Computed values

According to DFT-PBEsol, TeSeO6 (P2_1/c) has an electron effective mass of 0.66 m_e.
At the r²SCAN+D3(BJ) level, a two-dimensional structure of InTeI (P2_1/c) (layer count 2) shows an electron effective mass of 0.79 m_e.
According to mBJ, AlInGa2Zn2O8 (Pm) has an electron effective mass of 0.35 m_e.
According to vdW-DF, a two-dimensional structure of SnPtS4 (C2/m) (1 ML) has an electron effective mass of 0.60 m_e.
At the GLLB-SC level, ordered Cd0.5Zn0.5Cl2 (C2/m) shows an electron effective mass of 0.43 m_e.
According to DFT (r2SCAN), ordered In0.5Ga0.5S (P6_3mc) has an electron effective mass of 0.19 m_e.
According to DFT (LDA), Rb3TlGa4Se4Te4 (C222) (remark: doubtful) has an electron effective mass of 0.29 m_e.
According to PBE+D4, Cd4Zn2SeSTe4 (C2) has an electron effective mass of 0.07 m_e.
According to DFT-PBE, Cd2MgSeTe2 (P3m1) has an electron effective mass of 0.10 m_e.
At the DFT (r2SCAN) level, LaBiAl2O6 (R3) shows an electron effective mass of 0.37 m_e.
According to DFT (LDA), a two-dimensional structure of lead tetrafluoride (I4/mmm) (layer count 2) has an electron effective mass of 0.86 m_e.
At the DFT (r2SCAN) level, LaLu5Sc2O12 (Cm) shows an electron effective mass of 3.30 m_e.
According to DFT-PBEsol, Al4P2AsSb (Cm) (remark: doubtful) has an electron effective mass of 0.33 m_e.
According to DFT-PBE, LiAlSiGeO6 (C2) has an electron effective mass of 0.47 m_e.
At the DFT (LDA) level, CuInHfO4 (Imma) shows an electron effective mass of 0.58 m_e.
At the DFT-PBE level, CaMgRh4O8 (F-43m) shows an electron effective mass of 1.15 m_e.
According to DFT-PBEsol, InSc3O6 (R3) has an electron effective mass of 0.58 m_e.
At the DFT-PBEsol level, Y2Sc3InN6 (C2/m) shows an electron effective mass of 0.32 m_e.
According to rev-vdW-DF2, a two-dimensional structure of boron nitride (P-6m2) (layer count 4) has an electron effective mass of 0.53 m_e.
According to DFT-PBE, Al4As3P (P-43m) has an electron effective mass of 0.31 m_e.
At the DFT-PBEsol level, KNaTaNbO6 (R3m) (remark: doubtful) shows an electron effective mass of 0.52 m_e.
At the DFT-PBEsol level, Cs3Mg3Br5Cl4 (P-1) shows an electron effective mass of 0.37 m_e.
According to DFT (LDA), a two-dimensional structure of InGaSSe (P3m1) (layer count 2) has an electron effective mass of 0.16 m_e.
According to rVV10, a two-dimensional structure of ordered InSe0.5S0.5 (R3m) (layer count 2) has an electron effective mass of 0.18 m_e.
At the GLLB-SC level, CdCl2-type magnesium dichloride shows an electron effective mass of 0.41 m_e.
According to r²SCAN+rVV10, CsRbK2Nb4O12 (I4/mmm) has an electron effective mass of 0.42 m_e.
At the r²SCAN+D3(BJ) level, sulphur (P3_221) shows an electron effective mass of 1.37 m_e.
At the rev-vdW-DF2 level, GeSb2Se4 (R3m) (remark: doubtful: the gap is so narrow that the bands may be inverted) shows an electron effective mass of 0.16 m_e.
At the DFT (LDA) level, ordered W0.5Mo0.5O2 (Cm) (remark: doubtful) shows an electron effective mass of 0.64 m_e.
At the PBE+D3(BJ) level, a two-dimensional structure of SnSSe (Pm) (layer count 2) (remark: doubtful) shows an electron effective mass of 0.34 m_e.
At the TPSS level, ZnCdGa4O8 (F-43m) shows an electron effective mass of 0.22 m_e.
According to DFT (r2SCAN), aluminium niobate (Cmc2_1) has an electron effective mass of 2.40 m_e.